dissociation of adsorbed CH3CH2I into C2H5* and I* on Ru(0001) carrying 0.6 p-cymene per nm², 1.59 nm² cell, cymene: p-cymene
functional: harmonic transition-state theory on optB88-vdW//rev-vdW-DF2
remark: the same calculation in rev-vdW-DF2 missed its lab check on clean surfaces' barriers; any barrier to entering the layer is left out
log10(s_r) at 300 °C, with s_r the reactive sticking coefficient without blocking by the layer: 0.0